Simulation summary

| crystal | method | favoured charge state q for EF in the middle of the gap [e] |
|---|---|---|
| lithium adatom on a free-standing trigonal-prismatic (2H) WS₂ monolayer | r2SCAN+rVV10 | 1 |